First-principles data

a (101̄3)-oriented Mg₂HgO₃ surface (P3̄m1, #164) was studied in DFT (r2SCAN), where its surface energy equals 0.83 J/m².

Sc₂PdGe (Fm3̄m, #225) was studied in DFT (r2SCAN), where its energy of formation equals -0.85 eV per atom.